Simulation summary

At the HSE06 level, H(i)–Zn(Si) in Si (silicon) (charge 0, spin 1/2, about C1 symmetry, nucleus: Si with 4 Si at 2.36 to 2.37 Å, 6.01 Å from the atom with the most spin) (remark: probably depends on the cell's size; the isotropic part lacks core polarization) shows a ²⁹Si isotropic hyperfine coupling constant of -4.41 MHz and a ²⁹Si anisotropic HFCC A_aniso (A∥ = A_iso + 2A_aniso) of -4.72 MHz.